| formula | space group | system | functional | remark | formation enthalpy [eV/atom] |
|---|---|---|---|---|---|
| CuIn3As2Se2 | P-4m2 | - | PET-OMAD-S (machine-learned potential) | - | -0.29 |
| Cs4BiNbCl12 (cesium bismuth niobium chloride) | P-3m1 | - | DFT (LDA) | doubtful: it includes the strain energy of another functional's geometry | -1.74 |
| intermetallic Co2IrAg | Pmm2 | - | DFT-PBEsol | - | 0.36 |
| Lu2TaNbO8 | P2 | - | SCAN | doubtful: it includes the strain energy of another functional's geometry | -3.46 |
| CuPt-ordered InGaSb2 | R3m | - | optB86b-vdW | doubtful: it includes the strain energy of another functional's geometry | -0.06 |
| In2GaAs3 | I-4m2 | - | MACE-MPA-0 (machine-learned potential) | - | -0.26 |
| Zn3CdS3Se | Amm2 | - | PBE+D3(BJ) | doubtful: it includes the strain energy of another functional's geometry | -0.73 |
| WSTe | P-3m1 | P-3m1 order with 15% unlike pairs | PBE+D3(BJ) | - | -0.43 |